Crystal	Case	Method	Remark	Result
MoO2Cl2* dissociation to MoOCl2* + O* on NH/Mo(321) with 12.6 NH species/nm²	slab area 1.11 × 10⁻¹⁴ cm² per cell	r²SCAN+rVV10//rev-vdW-DF2	the same calculation in rev-vdW-DF2 missed its lab check on clean surfaces' barriers; the barrier may be far too high, as the path may not begin at the reactant's lowest pose; the layer rearranges into a higher form than its reference, and a lower one may exist; the barrier may be far too high, as the top wasn't joined to the reactant; no saddle, as the path falls straight to the products	apparent barrier along the proposed path, referenced to the gas-phase reactant -3.30 eV
RhCl3* → RhCl2* + Cl* on Rh(111) precovered with 15.9 Zn/nm²	slab area 1.01 × 10⁻¹⁴ cm² per cell	optB88-vdW//rev-vdW-DF2	the same calculation in rev-vdW-DF2 missed its lab check on clean surfaces' barriers; no saddle, as the path falls straight to the products; a reactant or product has no intact minimum	apparent barrier along the proposed path, referenced to the gas-phase reactant -1.83 eV
dissociation of adsorbed Ru(CH2CHCHCH2)(CO)3 to adsorbed Ru(CO)3 and CH2CHCHCH2 on the Ru(0001) surface with NH preadsorbed at a coverage of 7.5 nm⁻²	slab area 1.59 × 10⁻¹⁴ cm² per cell	optB88-vdW//rev-vdW-DF2	the same calculation in rev-vdW-DF2 missed its lab check on clean surfaces' barriers; the layer has a lower arrangement that the search missed; no saddle, and the path may rise further	apparent barrier along the proposed path, referenced to the gas-phase reactant -1.69 eV
Al(C2H5)3* → Al(C2H5)2* + C2H5* on Al/Co-terminated CoAl(110) with 17.6 Co/nm² preadsorbed	slab area 0.91 × 10⁻¹⁴ cm² per cell	r²SCAN+rVV10//rev-vdW-DF2	the same calculation in rev-vdW-DF2 missed its lab check on clean surfaces' barriers; the barrier may be far too high, as the path may not begin at the reactant's lowest pose; the energy of spin polarization is rev-vdW-DF2's; the barrier may be far too high, as the top wasn't joined to the reactant; the barrier may be too low, as DFT didn't follow the whole path; no saddle, as the path falls straight to the products; the slab's lower magnetic state isn't used	apparent barrier along the proposed path, referenced to the gas-phase reactant -2.27 eV
elementary step SiH3CH3* → SiH2CH3* + H* on the Si termination of Mo3Si(110) at 17.7 nm⁻² Mo precoverage	slab area 1.35 × 10⁻¹⁴ cm² per cell	rev-vdW-DF2	this method missed its lab check on clean surfaces' barriers; no saddle, as the path falls straight to the products; a reactant or product has no intact minimum; further bonds break past the saddle	apparent barrier along the proposed path, referenced to the gas-phase reactant -1.25 eV
reaction Co(tmeda)Cl2* → Co(tmeda)Cl* + Cl* on Si-terminated CoSi2(111) precovered with 16.1 Si per nm²	1.49 nm² cell, tmeda: tetramethylethylenediamine	RPBE//rev-vdW-DF2	no saddle, as the path falls straight to the products; a reactant or product has no intact minimum	apparent barrier along the proposed path, referenced to the gas-phase reactant -0.08 eV
reaction TiCpCl3* → Ti(cyclo[CCHCHCHCH])Cl3* + H* on Si-terminated C54-TiSi2(111) precovered with 13.9 H per nm²	slab area 1.36 × 10⁻¹⁴ cm² per cell	RPBE//rev-vdW-DF2	the surface itself rearranges; the layer rearranges into a higher form than its reference, and a lower one may exist; may include a further rebuilding of the surface; no saddle was found on the path	apparent barrier along the proposed path, referenced to the gas-phase reactant 2.11 eV; change in energy of the proposed path's highest point on going from the clean to the covered surface, both measured from the gas 0.38 eV
decomposition of SiI3N(CH3)2* to SiI2N(CH3)2* and I* on the Sc/Si-terminated (010) surface of ScSi indexed with c < a < b	-	rev-vdW-DF2	this method missed its lab check; it probably has a faster way to split; no saddle, as the path falls straight to the products; a reactant or product has no intact minimum	apparent barrier along the proposed path, referenced to the gas-phase reactant -1.32 eV
reaction Al(C2H5)3* → Al(C2H5)2* + C2H5* on Al-terminated θ-CuAl2(001) precovered with 1.1 iPr-amd per nm²	1.83 nm² cell, iPr-amd: N,N'-diisopropylacetamidinate	RPBE//rev-vdW-DF2	no saddle was found on the path	apparent barrier along the proposed path, referenced to the gas-phase reactant 0.75 eV
the reaction SiFI3* → SiFI2* + I* on Ni/Si-terminated NiSi(010) (axes b < a < c)	-	RPBE//rev-vdW-DF2	it probably has a faster way to split; no saddle, as the path falls straight to the products; a reactant or product has no intact minimum	apparent barrier along the proposed path, referenced to the gas-phase reactant 0.29 eV
Al(CH3)3* → Al(CH3)2* + CH3* on Ti-precovered, Al-terminated Al3Ti(110) (17.9 Ti/nm²)	slab area 1.4 × 10⁻¹⁴ cm² per cell	r²SCAN+rVV10//rev-vdW-DF2	the same calculation in rev-vdW-DF2 missed its lab check on clean surfaces' barriers; the surface itself rearranges; the program warned about an electronic state; no saddle was found on the path	apparent barrier along the proposed path, referenced to the gas-phase reactant -3.57 eV
PtF6* → PtF5* + F* on Si-terminated PtSi(011) (b < a < c) with 5.7 Cl nm⁻² preadsorbed	slab area 1.58 × 10⁻¹⁴ cm² per cell	r²SCAN+rVV10//rev-vdW-DF2	the same calculation in rev-vdW-DF2 missed its lab check on clean surfaces' barriers; the surface itself rearranges; the layer rearranges into a higher form than its reference, and a lower one may exist; any barrier to entering the layer is left out; no saddle, as the path falls straight to the products; further bonds break past the saddle	apparent barrier along the proposed path, referenced to the gas-phase reactant -4.88 eV